Computed values

Crystal; Symmetry; Case; Functional; Remark; Result
PtNiCo; Imm2; -; DFT-r2SCAN; -; "maximum local moment m_max 2.12 μ_B; Js 0.97 T; magnitude of the spin polarisation P at the Fermi energy 59 %; lowest energy among non-FM spin configurations, referenced to FM 97 meV per magnetic atom"
BePt₆RhTiSi; I4mm; -; r2SCAN, harmonic; -; "r2SCAN frequency of the lowest optical mode at Γ (negative values denote imaginary frequencies) 63 cm^-1; highest zone-centre mode frequency from r²SCAN, neglecting LO–TO splitting 463 cm^-1; r2SCAN frequency of the softest cell-doubling mode (imaginary shown as negative) 29 cm^-1; r2SCAN most negative phonon frequency (0 if no imaginary modes) 0 cm^-1; maximum phonon frequency (r2SCAN) 468 cm^-1; ⟨ωph⟩ (r2SCAN) 194 cm^-1"
Bi₂Au₃Lu₃Sb₂; I2₁3; temperature: 600, bands: hse06, carriers: holes, doping: 19; AMSET without the carriers' screening of phonons (r2SCAN's bands fitted to HSE06's, with spin-orbit coupling); -; "μh (AMSET, 600 K) 51 cm² V⁻¹ s⁻¹; hole drift mobility along the second-best axis at T = 600 K from AMSET 51 cm² V⁻¹ s⁻¹; Fröhlich scattering fraction for holes in the impurity-free crystal at 600 K 91 %; polar optical phonon scattering rate of holes in the pure crystal at 600 K 36.2 per ps; μh (p = 10¹⁹ cm⁻³, 600 K, AMSET) 44 cm² V⁻¹ s⁻¹; electrical conductivity σ computed with AMSET for 10¹⁹ cm⁻³ hole doping at 600 K 70 S/cm"
Ir₈Fe; I4/mmm; -; DFT-r2SCAN; -; bulk modulus B0 343 GPa
Ni₂₁Mg₁₆O₄₀; C2/m; -; r2SCAN+U; -; volume 9.4 Å³/atom
AlFeNaH₆; P312; -; r2SCAN+rVV10; -; total magnetic moment per atom 0.00 Bohr magnetons per atom
Co₂NiCaO₆; P6₃/m; -; DFT-r2SCAN; -; "shear modulus μ 65 GPa; Young's modulus 167 GPa"
Fe₃MnGe₆; P4̄c2; -; DFT-r2SCAN; -; "maximum local moment m_max 2.62 μ_B; Js 0.06 T; magnitude of the spin polarisation P at the Fermi energy 47 %"
CoTe2; Pnma; -; DFT-r2SCAN; -; bulk modulus B0 66 GPa
Pt2TiO6; P42/mnm; -; DFT-r2SCAN; -; "calculated density 9.17 g cm⁻³; energy above the convex hull of competing phases 8 meV atom⁻¹; cohesive energy of the solid 5.19 eV atom⁻¹"
SnPd₂Li; Fm3̄m; -; DFT-r2SCAN; -; "calculated density 9.00 g cm⁻³; energy above the convex hull of competing phases -50 meV atom⁻¹; cohesive energy of the solid 3.89 eV atom⁻¹; Fermi-level density of states 0.38 per eV per atom"
Mn₃Ta₂Ge; P6₃/mmc; -; DFT-r2SCAN; -; "shear modulus μ 119 GPa; Young's modulus 292 GPa"
VCu₂TlTe₄; Cc; -; r2SCAN+rVV10; with spin-orbit coupling; energy above the convex hull of competing phases 53 meV atom⁻¹
Nd₆Sr₂₁O₂₆; I4/mmm; -; r2SCAN, for the best-conducting or the mean polarisation; -; lowest plasmon energy (best-conducting or mean polarization) 1.90 eV
cesium metatitanate (Cs₂TiO₃); Cmce; -; DFT-r2SCAN; -; total magnetic moment per atom 0.00 Bohr magnetons per atom
KIn3Cl6; Pmc21; -; r2SCAN+rVV10; -; "net transport spin polarization along the majority-spin direction 0.00 %; root-mean-square band velocity at EF 5.88 10⁵ m/s; lowest Drude plasma frequency in any crystal direction 2.34 eV; ρλ figure of merit 47.8 10⁻¹⁶ Ω m²; resistivity times electron mean free path along the axis where the product is smallest 42.7 10⁻¹⁶ Ω m²; product of bulk resistivity and mean free path along the least favourable axis 54.2 10⁻¹⁶ Ω m²"
Sn₉Ga₂Dy₅; Immm; -; DFT-r2SCAN; -; ΔEf -0.57 eV atom⁻¹
CdMgGeO₄; P4₁22; -; DFT-HSE06; -; total magnetic moment per atom 0.00 Bohr magnetons per atom
Nb₂AlO₆; P4₂/mnm; -; DFT-r2SCAN; -; "shear modulus μ 124 GPa; Young's modulus 318 GPa"
AlC₂N; R3m; temperature: 300, grain: 20; Boltzmann equation in r2SCAN; -; "isotropic average of the lattice thermal conductivity tensor at 300 K (Boltzmann transport, r2SCAN meta-GGA) 121.74 W/mK; lattice thermal conductivity along the least conductive direction at 300 K (BTE, r2SCAN) 108.15 W/mK; max/min LTC anisotropy at 300 K (DFT-r2SCAN + BTE) 1.19; average frequency-normalised phonon linewidth at 300 K (Boltzmann transport, r2SCAN) 0.36 %; fraction of the phonon thermal conductivity carried by interband tunneling at 300 K (r2SCAN BTE) 0.17 %; r2SCAN orientationally averaged lattice thermal conductivity κ_lat for 20 nm grains at 300 K 28.9 W/mK"
GaInTlI₃; P2₁/m; -; DD-r2SCANH with spin-orbit coupling; -; theoretical band-gap energy 2.18 eV
antiperovskite Na₃HTe; -; temperature: 300; Boltzmann equation in r2SCAN; -; "isotropic average of the lattice thermal conductivity tensor at 300 K (Boltzmann transport, r2SCAN meta-GGA) 1.60 W/mK; lattice thermal conductivity along the least conductive direction at 300 K (BTE, r2SCAN) 1.60 W/mK; max/min LTC anisotropy at 300 K (DFT-r2SCAN + BTE) 1.00; average frequency-normalised phonon linewidth at 300 K (Boltzmann transport, r2SCAN) 4.50 %; fraction of the phonon thermal conductivity carried by interband tunneling at 300 K (r2SCAN BTE) 11.00 %"
Sc₄O₃N; R3̄m; spin-paired calculation; DFT-r2SCAN; -; volume 11.1 Å³/atom
Be₄NbSc₃Si₄(011̄4); P3̄m1; -; DFT-r2SCAN; -; E_surf 1.68 J/m^2